formula & case & functional & theoretical smallest valence-to-conduction band gap at the same k-point [eV] & observed \\
\hline
paraguanajuatite (Bi2Se3) & -1.2% uniaxial strain along [11-20] & optB88-vdW & 0.253 & unstrained Bi2Se3 (tetradymite, R-3m): band gap 0.27 eV (298 K) \\